Computed values

We ran RPBE on rescaled rev-vdW-DF2 geometries on subsurface hydrogen occupying an interstitial position in Si-terminated Mo$_{3}$Si(110) (energetically most favourable site 2.15–4.3 Å into the slab, at 1.5 H atoms per square nanometre) (remark: the same calculation in rev-vdW-DF2 missed its lab check on pure metals) and found that its hydrogen absorption energy E$_{abs}$ referenced to gas-phase 1/2 H$_{2}$ (negative values are exothermic) is 1.03 eV and its energy relative to the H adatom is 0.98 eV.
When the dissociative attachment process e + MgClBr → Cl + MgBr⁻ in the gas phase is calculated with PBE0-D3(BJ)//ωB97X-D3(BJ) (remark: not checked against measurements), the minimum energy thermochemically required for the reaction at 0 K is 2.99 eV.
We ran TASK on interstitial H near the interface of nitrided SiO2 on the polar faces of 4H-SiC (1.2 Å into the amorphous SiO2 from interface 2, the C face, (000-1), of 4H-SiC against nitrided SiO2, bonded to 1 N at charge +1, bonded to 1 O at charge -1) (remark: one site in one model; a metastable level in HSE06; the H stays a proton, with its electrons on the stack's own atoms; the same calculation in HSE06 missed its lab check) and found that its trap energy E$_{T}$ − E$_{V}$ for the 0/-1 transition, with E$_{V}$ of 4H-SiC is 1.49 eV.
When the reaction Ru(EtCp)* + H2 → RuH* + EtCpH on amorphous TiO$_{2}$ slab with a surface OH density of 4.1 nm⁻² after a single ligand exchange between Ru(EtCp)2 and O-H* giving O-Ru(EtCp)* and HEtCp (lateral cell area: 1.46 nm²) is calculated with r2SCAN+rVV10 (remark: one patch of a glass that a learned potential made; the saddle may be that of another motion), the QTAIM charge of the reacting Ru atom at the transition state is 0.83 e.
When a Cl atom (in Cl4Nb; bonded to Nb, and to Al of the surface; one of 2 alike) of reacted NbCl5 (split into Cl4Nb (on Al and O) and Cl (on Al)) on clean α-Al$_{2}$O$_{3}$(0001) surface (coverage = 0.73/nm2) is calculated with r2SCAN ΔSCF on r2SCAN+rVV10 geometries (remark: its lab check passed, but had no case like this; other products may be lower), the Cl 2p3/2 core-electron binding energy (CEBE) from the adsorbate-free substrate's vacuum level on a scale anchored to one measured line is 204.49 eV.
We ran transition-state theory on rev-vdW-DF2 on r2SCAN+rVV10 geometries on one Ar atom in silicon oxycarbide (amorphous, 9 at% C, 0 at% H, model formula Si$_{42}$C$_{10}$O$_{64}$) (remark: not checked against measurements; the glass is a bond-switching model; uncertain by an order of magnitude or more; a real film may be far more permeable; in some cells the top is approximate, as no saddle converged) and found that its log10 permeability in mol/(m s Pa) at 200 °C (dilute-gas limit, median of 5 cells) is -25.7, its log10 permeability in mol/(m s Pa) at 400 °C (dilute-gas limit, median of 5 cells) is -22.2 and its log10 permeability in mol/(m s Pa) at 900 °C (dilute-gas limit, median of 5 cells) is -18.7.
We ran HISS on interstitial O in amorphous In-Ga oxide (In:Ga = 3:1) (remark: a learned potential made the glass; not checked against measurements, and a related check on crystals missed) and found that its standard deviation over sites of the Fermi level at which charge states 0 and -2 have equal formation energy is 0.18 eV and its site-to-site standard deviation of the charge transition level ε(0/-2) relative to the VBM is 0.15 eV.
We ran r2SCAN+rVV10 on the reaction In(CH3)3(g) + H* → In(CH3)2* + CH4(g) (exchange with a surface group; the molecule's C atom bonds to the surface group's H atom, and the rest of the molecule stays on the surface) at a surface N atom on H-covered AlN(000-1) (H on three top atoms in four, 1.00 nm² cell) and found that its d(C–H) at the TS (bond formed) is 1.32 Å, its R(In-C) in the transition-state geometry, bond broken is 2.54 Å, its R(N-H) in the transition-state geometry, bond broken is 1.47 Å and its lower-bound estimate of the transition structure's imaginary frequency is 1173 cm^-1.
When gaseous Si(OH)(OtBu)2 (name: bis(tert-butoxo)(hydroxo)silicon) is calculated with ωB97M-V without VV10//ωB97X-D3(BJ), the total dipole moment is 0.78 D.
We ran ωB97M-V//r2SCAN+rVV10 on AlMe2Cl adsorbed on bare Si0.5Ge0.5(100), with buckled dimers (p(2×2)) (molecular adsorbate, areal density 0.82 nm⁻²) (remark: the same calculation in r2SCAN+rVV10 missed its lab check; one random arrangement of the alloy; counts from the monomer, though the vapour can be largely dimers; at best metastable, as a reacted form is lower in r2SCAN+rVV10) and found that its adsorption energy (negative if bound) is -1.92 eV.
We ran a mean-field microkinetic model on rev-vdW-DF2 (worse than guessing on published processes) on thermal ALD of RhAl on Al/Rh-terminated RhAl(110) from Rh(acac)(CO)2, then Al(N(CH3)2)3, then H2 (doses: 10 Pa for 2 s then 100 Pa for 10 s then 100 Pa for 10 s, with 5 s purges, acac: acetylacetonate) (remark: this model missed its lab check; the model has no sink for the precursor's carbon, so any that stays limits growth; saturation is unsure, as dense layers rebuild the surface; self-limited growth, off the film's composition, with solid Al2O3 favoured; not yet steady) and found that its net number of Al atoms deposited per unit area per cycle at 100 °C is 0.0072 atoms/nm² and its net number of Rh atoms deposited per unit area per cycle at 100 °C is 0.58 atoms/nm².
We ran rev-vdW-DF2 on Ti(N(CH3)2) adsorbed on Si-terminated TiSi(210) (axes b < c < a) and found that its total net Bader charge summed over the adsorbate atoms is 0.44 e, its ΔΦ upon adsorption (1 adsorbate per 0.97 nm²) is -0.99 eV and its largest harmonic frequency of the adsorbed species is 3014 cm^-1.
When the reaction Si-H* + Si(OEt)4 → Si-Si(OEt)3* + EtOH (ligand exchange on a hydrogen-ended surface) on H-passivated Si(100)-(2×1), each dimer atom bonded to one H (1.18 nm² slab cell) is calculated with HSE06-D3(BJ)//r2SCAN+rVV10 (remark: not checked against measurements), the adsorption energy before reaction (negative if bound) is -0.71 eV, the reaction energy from separated reactants to separated products is 0.40 eV, the energy change from the separated reactants to the separated products, at the energetically preferred site found is 0.33 eV, the energy of the adsorbed products relative to the separated reactants, before desorption is 0.05 eV and the desorption energy E$_{des}$ (gaseous product) is 0.35 eV.
When gaseous HfCl4(NCMe) (name: (acetonitrile)tetrachlorohafnium) is calculated with B2GP-PLYP-D3(BJ)//ωB97X-D3(BJ) (remark: not checked against measurements), the ionisation energy (vertical) is 10.74 eV, the adiabatic ionization energy is 9.64 eV, the vertical EA is 0.17 eV, the EA (adiabatic) is 1.18 eV and the vertical photodetachment energy of the anion is 2.76 eV.
When wurtzite GaN with Sr on 16.7% of the cation sites and Ge on 16.7% of the cation sites (stress-free, one quasi-random Ga32Sr8Ge8N48 cell) is calculated with r2SCAN+rVV10 (remark: not checked against measurements; linear only in small fields), the ε$_{⊥}$^S (static, E ⊥ c) is 11.57 and the static dielectric constant along c at fixed strain is 16.17.
We ran RPBE ΔSCF on r2SCAN+rVV10 geometries on a C atom (in CH2O; bonded to 2 H and O, and to Ru of the surface) of the adsorbed product of the step OMe* → H2C=O* + H* (earlier: OMe is adsorbed alone) on bare Ru(0001) (coverage 0.99 per nm²) (remark: not checked against measurements; the product may have lower forms) and found that its core-level C 1s binding-energy shift (relative to C bonded to 3 H and O in gaseous MeOH, after adding the adsorbate-free surface's work function) is -3.23 eV.
We ran RPBE ΔSCF on r2SCAN+rVV10 geometries on a surface W atom (bonded to 10 W, and to F of the adsorbate; 0.1 Å above the adsorbate-free surface's top heavy atom; one of 3 alike) beside intact adsorbed HfF4 on clean (110) surface of tungsten (coverage = 0.88/nm2) (remark: its lab check passed, but had no case like this) and found that its W 4f7/2 BE (vs. E$_{F}$, one-point calibration to experiment) is 31.50 eV and its ΔBE(W 4f7/2) vs. the substrate peak is 0.11 eV.
When Ti randomly substituted for Al in AlTi (space group No. 123) (c = 5.9/100 per lattice site, or 12% relative to Al sites only) is calculated with PBEsol, the root-mean-square displacement of atoms from their ideal lattice positions is 0.04 Å and the largest principal strain against the perfect crystal at equal volume (in any cell, uncertain by up to 2 points) is 1.8 %.
When a Zn atom (bonded to 4 O; 3.95 Å from the defect) at an O vacancy holding two H (charge 0; as two H on metals; the missing O was bonded to 1 In, 1 Ga and 2 Zn; nearest metals In at 1.9 Å, Ga at 2.0 Å, Zn at 2.1 Å, Zn at 2.2 Å and Zn at 3.6 Å) in a-InGaZnO (In:Ga:Zn = 2:1:1) is calculated with r2SCAN (remark: not checked against measurements; a learned potential made the glass; with the core hole its sign may differ), the Zn 1s XPS binding energy shift (initial-state approximation) referenced to the mean of all Zn sites in the defect-free film is 0.37 eV and the Zn 1s BE shift (initial state only, same atom, defective minus pristine) is 0.05 eV.
We ran r2SCAN + a wind-force scattering model on the jump of one solute Co atom into a neighboring Al vacancy in Al (space group Fm-3m) (2.83 Å jump with fractional vector 0, 0.5, 0.5) (remark: this method missed its lab check; rough, as its electronic state may switch along the path; the functionals differ widely) and found that its wind effective valence times resistivity, K, with the current parallel to the atomic jump (negative sign for a wind force along the electron flow) is -438 micro-ohm cm.
When the reaction [C8H17S]* + Ru(EtCp)2 → EtCp* + [C8H17S]Ru(EtCp) (Ru(EtCp)2 = bis(ethylcyclopentadienyl)ruthenium) at a full inhibitor layer of 1-octanethiol (bound by OctSH → C8H17S* + ½ H2; 6.1 per nm²) on bare Cu(111) (1.48 nm² cell, gas at 10 Pa) is calculated with transition-state theory on r2SCAN+rVV10 (remark: not checked against measurements; an inhibitor lifts off the surface, over an unknown barrier; from a constrained structure, not a true saddle; with estimated vibrations), the activation energy of the reaction from the adsorbed state, from the local Arrhenius slope at 250 °C is 8.60 eV, the log10 of the pre-exponential factor for the reaction from the adsorbed state in s⁻¹ at 250 °C is 13.9, the lg(k/s⁻¹) for the reaction starting from the adsorbed state, 250 °C is -68.9 and the decadic logarithm of the reaction probability per incident molecule at 250 °C is -83.9.
We ran r2SCAN ΔSCF on a substitutional zirconium impurity at the gallium site in AsGa (charge +1, atom: As with 3 Ga at 2.48 Å and 1 Zr at 2.60 Å, 2.6 Å from the defect) (remark: such values missed their lab check; one k-point can split like atoms by about 0.3 eV) and found that its ΔBE(As 3d) vs. defect-free bulk is 0.09 eV, its initial-state component of the arsenic 3d XPS chemical shift, referenced to the defect-free host is 0.05 eV and its screening contribution to the As 3d binding-energy shift with respect to the pristine crystal is 0.04 eV.
We ran ωB97M-V//ωB97X-D3(BJ) on the gas-phase dissociative electron attachment e⁻ + Mo(CO)5(CNMe) → Mo(CO)4(CNMe)⁻ + CO (CNMe: methyl isocyanide) (remark: not checked against measurements) and found that its minimum energy thermochemically required for the reaction at 0 K is 0.30 eV.
When a Zr atom (in C16H42N4Zr; bonded to 4 N, and to O of the surface) of reacted Zr(NEt2)4 (turned into C16H42N4Zr (with H2 from the slab, on O)) on (101)-oriented α-cristobalite SiO$_{2}$ with a single-silanol surface concentration of 4.9 × 10¹⁴ cm⁻² (coverage = 0.61/nm2) is calculated with r2SCAN ΔSCF on r2SCAN+rVV10 geometries (remark: not checked against measurements; other products may be lower; less sure for a transition metal in a compound), the core-level Zr 3d5/2 binding-energy shift (relative to Zr bonded to 4 N in gaseous Zr(NEt2)4) is 1.85 eV, the initial-state part of the Zr 3d5/2 shift (relative to Zr bonded to 4 N in gaseous Zr(NEt2)4) is 2.36 eV and the final-state (screening) part of the Zr 3d5/2 shift (relative to Zr bonded to 4 N in gaseous Zr(NEt2)4) is -0.51 eV.
When the gas-phase electron-impact dissociative ionization e + Mo(CO)3(NH3) → Mo(CO)2(NH3)⁺ + CO + 2e is calculated with r2SCAN-D4//ωB97X-D3(BJ) (remark: not checked against measurements; a ground state's spin is unsure), the minimum energy thermochemically required for the reaction at 0 K is 9.34 eV.
We ran HSE06 on an N atom (bonded to 3 Si at 1.68 to 1.82 Å; 2.8 Å from the defect's centre; 5.1 Å into the amorphous Si3N4 from the interface at the metal face (0001) of Al0.25Ga0.75N) at an N dangling bond (backed by two Si) (charge -1; 3.2 Å into the amorphous Si3N4 from the interface at the metal face (0001) of Al0.25Ga0.75N) in a stack of Si$_{3}$N$_{4}$/Al$_{0.25}$Ga$_{0.75}$N structure with polar interfaces (remark: one small model of the interface; the defect has rebonded away from its first site) and found that its ground-state N partial charge from intrinsic atomic orbitals is -1.10 e.
We ran B3LYP-D4/C-PCM on the first intermediate in the aqueous cleavage of the Si-Ge bond of Si(GeH3)(OH)2-GeH3 (a cluster model of SiGe) by water (3 further explicit waters, in pure water, associative path; at this point: adduct) and found that its Si–Ge distance to the leaving group is 2.619 Å.
When a native indium interstitial in InP (charge +2, spin 1/2, about Td symmetry, nucleus: P with 5 In at 2.62 to 2.69 Å, 2.62 Å from the atom with the most spin, mean of 4 alike) is calculated with DD-PBE0 on HSE06 geometries (remark: the isotropic part lacks core polarization), the isotropic component of the phosphorus-31 hyperfine tensor is 157 MHz and the dipolar ³¹P hyperfine coupling T (A∥ = A$_{iso}$ + 2T) is 10.1 MHz.
We ran transition-state theory with Eckart tunneling on CCSD(T)//ωB97X-D3(BJ) on the gas-phase silylation ZrCl4 + SiHCl3 → Zr(SiCl3)Cl3 + HCl (remark: not checked against measurements; its basis overbinds saddles with such heavy atoms, so the barrier is probably too low) and found that its log10 k$_{HPL}$ at 100 °C (k in cm³/molecule/s) is -42.3, its log10 k$_{HPL}$ at 200 °C (k in cm³/molecule/s) is -36.4, its log10 k$_{HPL}$ at 300 °C (k in cm³/molecule/s) is -32.5 and its log10 k$_{HPL}$ at 400 °C (k in cm³/molecule/s) is -29.8.
We ran r2SCAN-D4//ωB97X-D3(BJ) on dissociative electron attachment to gas-phase HfCl$_{4}$ yielding Cl⁻ and HfCl$_{3}$ (remark: not checked against measurements) and found that its minimum energy thermochemically required for the reaction at 0 K is 1.67 eV.
When the reaction Ni* + 2 Cl* + 2 PEt3(g) → Ni vacancy + NiCl2(PEt3)2(g) at a top Ni atom (originally bonded to 5 Cl) on NiCl$_{2}$ (10$\bar{1}$4) surface (lateral cell area of 1.44 nm²) is calculated with HSE06-D3(BJ)//r2SCAN+rVV10 (remark: not checked against measurements; another spin state is close in energy), the overall energy of reaction per atom etched is 0.09 eV.
We ran r2SCAN+rVV10 on an O atom (bonded to H and C, and to Ta of the surface) of intact adsorbed acetic acid on structurally distorted (100)-oriented cubic TaN with a bare surface (coverage = 0.65/nm2) (remark: the thin slab distorts; the surface is metastable, as it has a lower form; at best metastable, as a reacted form is lower) and found that its oxygen–hydrogen bond length is 0.97 Å, its oxygen–carbon bond length is 1.56 Å, its interatomic distance of the O-Ta bond (adsorbate to substrate) is 2.22 Å and its vertical distance above the highest heavy atom of the adsorbate-free surface is 1.6 Å.